Calculated properties

compound  system  method  remark  result
Q³ α-cristobalite SiO2(101) surface (4.9 SiOH nm⁻²)  band of the O-H stretch of weakly hydrogen-bonded OH bonded to Si (the higher in wavenumber of 2 such; 2 modes per cell) at the reacting site before the step Ru(chd)(CO)3 → Ru(chd)(CO)2* + CO (chd = 1,3-cyclohexadiene), 1.6 nm² supercell  GGA-PBEsol  such values missed their lab check in r2SCAN+rVV10  mean harmonic wavenumber weighted by IR intensity 3586 cm-1
hydroxylated m-HfO2(001) surface at a bridging OH coverage of 7.6 nm⁻²  band of the bend of OH bonded to two Hf (the highest in wavenumber of 3 such; one mode per cell) at the reacting site after the step O-H* + O-MoO2Cl* → (O)2MoO2* + HCl (earlier: MoO2Cl2 binds at O-H and loses Cl as HCl), 1.1 nm² supercell  r²SCAN+rVV10  such values missed their lab check in r2SCAN+rVV10; the product may have lower forms  harmonic wavenumber 1238 cm-1; harmonic wavenumber after deuteration (H → D) 894 cm-1
β-Si3N4(0001) with surface densities of 6.0 nm⁻² for NH2 and 6.0 nm⁻² for NH  band of the antisymmetric Hf-N stretch of NH2 bonded to Hf (2 modes per cell) at the reacting site before the step N-H* + N-Hf(NH2)3* → (N)2Hf(NH2)2* + NH3 (earlier: HfCl4 binds at N-H and loses Cl as HCl, then NH3 replaces the grafted group's Cl with NH2, releasing HCl (three times)), 1.5 nm² supercell  r²SCAN+rVV10  such values missed their lab check in r2SCAN+rVV10; less sure, as it couples to atoms that were held  mean harmonic wavenumber weighted by IR intensity 515 cm-1